Task: estimate the DFT (r2SCAN) result for polar orthorhombic Hf₀.₅Zr₀.₅O₂ (space group 29) with cation-site Sc at 6.25% and compensating O vacancies on 1.56% of the O sublattice (stress-free, one quasi-random Hf15Zr15Sc2O63 cell).
Answer: ⟨ε^S⟩, static relative permittivity 23.4, κ along the long axis a (static, fixed strain) 20.3, static relative permittivity εr along the b axis at constant strain 24.8 and εcc(0) at fixed strain, c being the polar axis 25.1

Q: What does DFT (r2SCAN) give for Ce-doped polar orthorhombic ZrO₂ (Pca2₁) with Ce on 6.25% of cation sites ((001) film at -2% biaxial strain, one quasi-random Zr30Ce2O64 cell) (remark: not checked against measurements)?
A: The ⟨ε^S⟩, static relative permittivity is 25.4, the out-of-plane static dielectric constant at fixed strain is 28.6, the one third of the trace of the optical dielectric tensor is 5.17, the κ along the long axis a (static, fixed strain) is 21.5, the static relative permittivity εr along the b axis at constant strain is 26.0 and the εcc(0) at fixed strain, c being the polar axis is 28.6.

Q: What does DFT-LDA give for calcium-doped Hf₀.₅Zr₀.₅O₂, monoclinic P21/c polymorph, 9.38% cation-site substitution, 4.69% of O sites vacant as compensation (stress-free, one quasi-random Zr15Hf14Ca3O61 cell)?
A: The ⟨ε^S⟩, static relative permittivity is 17.7, the smallest eigenvalue of the static εr tensor at zero strain change is 15.5, the middle principal static relative permittivity at fixed strain is 18.1 and the maximum principal static dielectric constant, strain-clamped is 19.3.

Task: estimate the DFT (PBEsol) result for tetragonal (P42/nmc) ZrO2 with Gd on 6.25% of the cation sites and F on 3.12% of the anion sites (stress-free, one quasi-random Zr30Gd2O62F2 cell) (remark: the same calculation in r2SCAN+rVV10 missed its lab check).
Answer: ⟨ε^S⟩, static relative permittivity 47.6, smallest eigenvalue of the static εr tensor at zero strain change 20.9, middle principal static relative permittivity at fixed strain 59.4 and maximum principal static dielectric constant, strain-clamped 62.6

Q: What does r2SCAN+rVV10 give for Hf₀.₇₅Zr₀.₂₅O₂ in the polar orthorhombic Pca2_1 phase (stress-free, one quasi-random Hf24Zr8O64 cell)?
A: The ⟨ε^S⟩, static relative permittivity is 21.9, the κ along the long axis a (static, fixed strain) is 19.4, the static relative permittivity εr along the b axis at constant strain is 23.8 and the εcc(0) at fixed strain, c being the polar axis is 22.5.

Task: estimate the DFT (PBEsol) result for anatase TiO2 ((112) film at -0.5% biaxial strain, space group C2/c, the ideal anatase cell's axes a ≤ b, single domain at 0 K and fixed strain) (remark: the same calculation in r2SCAN+rVV10 missed its lab check).
Answer: directionally averaged static relative permittivity εr 50.9, static out-of-plane permittivity 56.1, static dielectric constant along a 61.7, static permittivity εb 61.7 and static relative permittivity along the c axis 29.2

Q: What does DFT-LDA give for lutetium-doped Hf₀.₅Zr₀.₅O₂, monoclinic P21/c polymorph, 18.8% cation-site substitution, 4.69% of O sites vacant as compensation (stress-free, one quasi-random Hf13Zr13Lu6O61 cell)?
A: The ⟨ε^S⟩, static relative permittivity is 17.8, the smallest eigenvalue of the static εr tensor at zero strain change is 15.8, the middle principal static relative permittivity at fixed strain is 18.0 and the maximum principal static dielectric constant, strain-clamped is 19.7.

Task: estimate the DFT (r2SCAN) result for lanthanum-doped ZrO₂, monoclinic P21/c polymorph, 12.5% cation-site substitution, 3.12% of O sites vacant as compensation (clamped to the polar phase's (001) plane at -2% biaxial strain, in its own lowest orientation, one quasi-random Zr28La4O62 cell) (remark: not checked against measurements).
Answer: ⟨ε^S⟩, static relative permittivity 22.5, out-of-plane static dielectric constant (constant strain, long axis parallel to the film normal, twofold axis perpendicular to it) 19.1, one third of the trace of the optical dielectric tensor 4.77, smallest eigenvalue of the static εr tensor at zero strain change 19.0, middle principal static relative permittivity at fixed strain 21.6 and maximum principal static dielectric constant, strain-clamped 26.9

Q: What does r2SCAN+rVV10 give for P42/nmc tetragonal ZrO₂, Al on 6.25% of cation sites, compensating O vacancies on 1.56% of O sites (clamped to the polar phase's (111) plane at +2% biaxial strain, in its own lowest orientation, one quasi-random Zr30Al2O63 cell) (remark: this method missed its lab check; the tetragonal cell is distorted, and is tetragonal only on average)?
A: The ⟨ε^S⟩, static relative permittivity is 40.8, the zero-frequency out-of-plane permittivity, strain-clamped, with the fourfold axis roughly 55° from the film normal is 31.1, the smallest eigenvalue of the static εr tensor at zero strain change is 19.0, the middle principal static relative permittivity at fixed strain is 39.6 and the maximum principal static dielectric constant, strain-clamped is 63.7.

Task: estimate the DFT-LDA result for tetragonal (P42/nmc) Hf0.5Zr0.5O2 with La on 3.12% of the cation sites, Sc on 3.12% of the cation sites and compensating vacancies on 1.56% of the O sites (stress-free, one quasi-random Hf15Zr15LaScO63 cell) (remark: the same calculation in r2SCAN+rVV10 missed its lab check; the tetragonal cell is distorted, and is tetragonal only on average).
Answer: ⟨ε^S⟩, static relative permittivity 33.3, smallest eigenvalue of the static εr tensor at zero strain change 22.1, middle principal static relative permittivity at fixed strain 37.2 and maximum principal static dielectric constant, strain-clamped 40.6

Task: estimate the DFT-LDA result for monoclinic (P21/c) ZrO2 with Zn on 3.12% of the cation sites and compensating vacancies on 1.56% of the O sites (clamped to the polar phase's (001) plane at 0% biaxial strain, in its own lowest orientation, one quasi-random Zr31ZnO63 cell) (remark: not checked against measurements).
Answer: ⟨ε^S⟩, static relative permittivity 19.3, out-of-plane static dielectric constant (constant strain, long axis parallel to the film normal, twofold axis perpendicular to it) 16.2, one third of the trace of the optical dielectric tensor 5.27, smallest eigenvalue of the static εr tensor at zero strain change 16.0, middle principal static relative permittivity at fixed strain 20.5 and maximum principal static dielectric constant, strain-clamped 21.4

Task: estimate the DFT (r2SCAN) result for Sc/Nb co-doped tetragonal Hf₀.₅Zr₀.₅O₂ (P42/nmc) with 12.5% Sc and 12.5% Nb on the cation sites (stress-free, one quasi-random Hf12Zr12Sc4Nb4O64 cell) (remark: the same calculation in r2SCAN+rVV10 missed its lab check).
Answer: ⟨ε^S⟩, static relative permittivity 49.0, smallest eigenvalue of the static εr tensor at zero strain change 19.3, middle principal static relative permittivity at fixed strain 49.9 and maximum principal static dielectric constant, strain-clamped 77.9

Q: What does hybrid DFT (HSE06) give for monoclinic HfO₂, space group P21/c, with Y on 3.12% and Nb on 3.12% of cation sites (stress-free, one quasi-random Hf30YNbO64 cell)?
A: The ⟨ε^S⟩, static relative permittivity is 17.4, the smallest eigenvalue of the static εr tensor at zero strain change is 14.5, the middle principal static relative permittivity at fixed strain is 18.0 and the maximum principal static dielectric constant, strain-clamped is 19.8.

Q: What does DFT (r2SCAN) give for polar orthorhombic (Pca21) HfO2 with N on 1.56% of the anion sites and F on 1.56% of the anion sites (stress-free, Hf32O62NF cell)?
A: The ⟨ε^S⟩, static relative permittivity is 21.4, the κ along the long axis a (static, fixed strain) is 19.1, the static relative permittivity εr along the b axis at constant strain is 23.1 and the εcc(0) at fixed strain, c being the polar axis is 22.1.

Task: estimate the DFT-LDA result for polar orthorhombic (Pca21) Hf0.5Zr0.5O2 with Ce on 6.25% of the cation sites ((111) film at 0% biaxial strain, one quasi-random Hf15Zr15Ce2O64 cell) (remark: not checked against measurements).
Answer: ⟨ε^S⟩, static relative permittivity 24.1, out-of-plane static dielectric constant at fixed strain 24.2, one third of the trace of the optical dielectric tensor 5.50, κ along the long axis a (static, fixed strain) 21.1, static relative permittivity εr along the b axis at constant strain 26.2 and εcc(0) at fixed strain, c being the polar axis 24.9

Task: estimate the hybrid DFT (HSE06) result for polar orthorhombic (Pca21) ZrO2 with Y on 12.5% of the cation sites and compensating vacancies on 3.12% of the O sites, with the dopants filling adjacent cation planes in turn, normal to the polar phase's c axis (stress-free, Zr28Y4O62 cell) (remark: the polar phase is strongly distorted; linear only in small fields).
Answer: ⟨ε^S⟩, static relative permittivity 28.8, κ along the long axis a (static, fixed strain) 22.0, static relative permittivity εr along the b axis at constant strain 28.7 and εcc(0) at fixed strain, c being the polar axis 35.8